{"formula": "vanadium carbide (VC)", "sg": "#225", "case": "O bound to the C vacancy, O next to 6 V", "xc": "r²SCAN", "remark": "run without spin, though r2SCAN would give the crystal moments", "nearest O–V separation [Å]": 2.20, "O offset from the closest perfect-lattice C position (a vacancy) [Å]": 0.00}